a mean-field microkinetic model on r²SCAN+rVV10//rev-vdW-DF2 (worse than guessing on published processes) run on thermal Co ALD on Co(0001) with Co(iPr-amd)2 as the precursor and O2 as the co-reactant, doses: 10 Pa for 2 s then 100 Pa for 10 s, with 5 s purges, iPr-amd: N,N'-diisopropylacetamidinate (remark: this model missed its lab check; the growth of metal is probably false, as such processes give oxides; the precursor already loosens a ligand as it lands; the model has no sink for the precursor's carbon, so any that stays limits growth; the precursor may be bound too weakly, as this method favours another spin; saturation is unsure, as dense layers rebuild the surface; self-limited growth) finished: net Co growth per cycle (400 °C) = 1.1 atoms/nm²